| crystal | space group | case | method | remark | surface energy [J/m^2] |
|---|---|---|---|---|---|
| Sr2CaTi3Pd6Sb6 (010) | Fdd2, No. 43 | - | r2SCAN meta-GGA | - | 1.0 |
| Mg2TiB6 (0001) | P6/mmm, No. 191 | - | r2SCAN meta-GGA | - | 1.9 |
| CaNd3Te4 (021) | Cmmm, No. 65 | - | r2SCAN meta-GGA | - | 0.4 |
| RhSbAs (11-1) | P2_1/c, No. 14 | - | r2SCAN meta-GGA | - | 1.3 |
| Ga4BiSb3 (311) | P-43m, No. 215 | - | r2SCAN meta-GGA | - | 0.6 |
| Cu2BeSnTe4 | I-4 | (211) surface | r2SCAN+rVV10 | may be polar | 0.6 |
| BiAsTeSeS (01-15) | R3m, No. 160 | - | r2SCAN+rVV10 | perhaps lowered by a distortion | 0.3 |
| LiPdBe4 | F-43m | (211) surface | r2SCAN meta-GGA | - | 2.0 |
| BaCaSi (211) | F-43m, No. 216 | - | r2SCAN+rVV10 | may be polar | 0.8 |
| Ga2AlAs3 (11-20) | P3m1, No. 156 | - | r2SCAN meta-GGA | - | 0.8 |
| spinel MnIn2O4 (311) | - | - | r2SCAN+U | may be polar | 1.4 |
| Ta3O6N | Cm | (010) surface | r2SCAN meta-GGA | - | 1.1 |
| Hg2SiP2S (001) | I-4m2, No. 119 | - | r2SCAN meta-GGA | - | 0.3 |
| Ti4O3N (110) | Pm-3m, No. 221 | - | r2SCAN meta-GGA | perhaps lowered by a distortion | 1.6 |
| MoNiB2 (001) | Pnma, No. 62 | spin polarization neglected | r2SCAN meta-GGA | - | 2.5 |
| ScMgAl2 (111) | P4/mmm, No. 123 | - | r2SCAN meta-GGA | - | 1.4 |